Calculated properties

Q: What does GGA-PBEsol give for N5TaW4 [P-6m2, hexagonal] (remark: without LO-TO splitting)?
A: The highest phonon wavenumber at q = 0 (without LO–TO splitting) is 541 1/cm.